First-principles data

We ran transition-state theory on rev-vdW-DF2//r2SCAN+rVV10 on the reaction O-H* + RuCp2 → O-Ru(C5H5)* + CpH (RuCp2 = bis(cyclopentadienyl)ruthenium) at a full inhibitor layer of bis(dimethylamino)dimethylsilane (bound by SiMe2(NMe2)2 + H* → SiC4H12N* + C2H7N; 2.1 per nm²) on amorphous SiO2 surface with an OH density of 4.1 nm⁻² (1.45 nm² supercell, gas pressure 10 Pa) (remark: not checked against measurements; an unconfirmed saddle; one patch of a glass that a learned potential made; the slab has a lower form; with estimated vibrations) and found that its E_a(from adsorbed state, 250 °C) in the Arrhenius rate law is 2.39 eV, its log10 of the rate constant from the adsorbed state in s⁻¹ at 250 °C is -11.5, its log10 of the reverse rate constant in s⁻¹ at 250 °C is 7.6 and its log10 of the reaction probability at 250 °C is -22.3.